- rhombohedral LaInSe3 in R3m: PET-OMAD-S+D3(BJ) (machine-learned potential) (remark: without LO-TO splitting) highest-frequency Γ mode without LO–TO splitting 235 cm-1
- orthorhombic La4RhAg3 in Pmm2: PET-MAD-S 1.6 (machine-learned potential) (remark: without LO-TO splitting) highest-frequency Γ mode without LO–TO splitting 132 cm-1
- tetragonal Sr4Mg5La in P4/mmm: PBEsol (remark: without LO-TO splitting) highest-frequency Γ mode without LO–TO splitting 183 cm-1
- orthorhombic Nb6MoCo5 in Immm: SevenNet-0 (machine-learned potential) (remark: without LO-TO splitting) highest-frequency Γ mode without LO–TO splitting 201 cm-1